Calculated properties

## InGaZnO₄ (amorphous, low density, 5.24 g/cm³), O atom (bonded to 2 Ga and 1 Zn at 1.82 to 2.00 Å), pristine, quenched model 6
r²SCAN with semicore states results
remark: such values missed their lab check; a learned potential made the glass; the sign means little, as η is near 1
¹⁷O QCC (C_Q): 4.42 MHz